Simulation summary

With TASK, we obtain for InAl2P2As [P3m1] a m_h* (harmonic average over directions) of 0.297 mₑ.

With GAM, we obtain for CaCu2Se2 [P-3m1, No. 164] a m_h* (harmonic average over directions) of 0.337 mₑ, a modulus of rigidity (Hill average) of 23.86 GPa, a Young's modulus (Voigt–Reuss–Hill average) of 60.85 GPa, a C11 of 81.07 GPa and a C12 of 24.33 GPa.

With PBEsol, we obtain for Pt2Si2SO5 [Cm, No. 8] (remark: doubtful) a m_h* (harmonic average over directions) of 0.669 mₑ.

With r2SCAN, we obtain for Al4P3As [Pmm2] (remark: doubtful) a m_h* (harmonic average over directions) of 0.363 mₑ.

Calculations on Cd2Zn2SeTe3 [R3m, No. 160] with r2SCAN yield a m_h* (harmonic average over directions) of 0.243 mₑ.

With r2SCAN, we obtain for Y5ScWO12 [P1] (remark: doubtful) a m_h* (harmonic average over directions) of 2.732 mₑ.

Calculations on Li3Ag2AuAt6 [P31m, No. 157] with r²SCAN-L yield a m_h* (harmonic average over directions) of 0.428 mₑ.

Calculations on W2MoS5Te [P3m1] with N12 (remark: doubtful: the gap is so narrow that the bands may be inverted) yield a m_h* (harmonic average over directions) of 1.073 mₑ.